According to r2SCAN+rVV10, a TiN(001)/P4mm-PbTiO3(001)/TiN(001) capacitor under short-circuit boundary conditions (17 cation planes thick, ending in PbO, rock-salt TiN strained to fit the film, abrupt single-domain model, planes counted from the interface that the polarization points away from) (remark: not checked against measurements; the electrode is strained by up to 8.1%) has an average cation charge from Bader analysis in cation layer 1 of 1.32 e, an average cation charge from Bader analysis in cation layer 2 of 2.25 e, an average cation charge from Bader analysis in cation layer 3 of 1.42 e, an average cation charge from Bader analysis in cation layer 4 of 2.27 e, an average cation charge from Bader analysis in cation layer 5 of 1.42 e and an average cation charge from Bader analysis in cation layer 6 of 2.28 e. According to RPBE on rescaled r2SCAN geometries, (111) cleavage with H occupying interstitial sites on the fracture plane in Cu (copper) [Fm-3m] (Γ_H = 9.04 nm⁻² (1 per 2 primitive 2D cells), cell charge q = 0, cleaved between atomic planes spaced by 2.06 Å) (remark: not checked against measurements) has a change in work of separation per H solute atom vs. the undoped crystal, without surface relaxation of -0.47 eV, a σ_max of the rigid traction–separation curve (estimated at the r²SCAN peak position) of 14.2 GPa and an estimated change in peak cohesive stress (σ_max − σ_max,pure)/σ_max,pure at the r2SCAN peak-traction opening of -17.9 %.